Simulation summary

crystal	symmetry	functional	mean Bader charge (Cs) [e]	mean Bader charge (Bi) [e]	mean Bader charge (F) [e]
Cs₃BiF₆	No. 14	r2SCAN	0.92	2.21	-0.83